PET-OMAD-S (machine-learned potential) predicts that Au3Pt in P4/mmm has a compression modulus of 186 GPa.

PBEsol gives Ru4Y2Ge2AsP in Amm2 (remark: doubtful: it relaxed to a cell whose proportions differ from the given one's by over 8%) a compression modulus of 161 GPa.

PBEsol predicts that CuSc2Mg in P4/mmm has a compression modulus of 63 GPa.

HSE06 gives Al2PtCo2La in Cccm a compression modulus of 139 GPa.

PBEsol predicts that HgCd2Sn2Te5 in Imm2 has a compression modulus of 52 GPa.

LDA gives AuBaH3 in R3m a compression modulus of 36 GPa.

PBEsol predicts that ZnRuMg in Imma has a compression modulus of 130 GPa.

PBEsol gives NaGeP in P3m1 a compression modulus of 42 GPa.

PBEsol gives Ta2WNbC2 in Pm a compression modulus of 276 GPa.

PET-MAD-S 1.6+D3(BJ) (machine-learned potential) predicts that Cd3MgAt8 in I-42m has a compression modulus of 14 GPa.

MACE-MPA-0 (machine-learned potential) gives Al8HfSc3 in P3m1 a compression modulus of 107 GPa.

SevenNet-0+D3(BJ) (machine-learned potential) predicts that Rb2LiRhBr6 in P-3m1 has a compression modulus of 14 GPa.

PET-OMat-S (machine-learned potential) gives ZnSiN2 in R-3m a compression modulus of 221 GPa.

PBEsol gives Mo5WN3 in P3m1 a compression modulus of 338 GPa.

PBEsol predicts that GaCd2NaSe4 in I-42m has a compression modulus of 42 GPa.

LDA gives Al2RuRh in Fm-3m a compression modulus of 231 GPa.

PET-MAD-S 1.6 (machine-learned potential) predicts that WAlN3 in P2_1/m has a compression modulus of 62 GPa.

MACE-MPA-0 (machine-learned potential) gives Zr4CN3 in Pm a compression modulus of 200 GPa.

PET-OMAD-S (machine-learned potential) gives Rb2ZnGeTe4 in I-42m a compression modulus of 20 GPa.

HSE06+D3(BJ) gives Pt2S3Te in P3m1 (remark: doubtful: it relaxed to a cell whose proportions differ from the given one's by over 8%) a compression modulus of 71 GPa.

PBEsol gives CuAuY2 in P4/mmm a compression modulus of 88 GPa.

PET-OMat-S (machine-learned potential) predicts that AuAg2RbS2 in C2/m has a compression modulus of 10 GPa.

r2SCAN predicts that SnPd2Ti in I4/mmm has a compression modulus of 161 GPa.

PBEsol predicts that Ag3Si in Cmmm has a compression modulus of 117 GPa.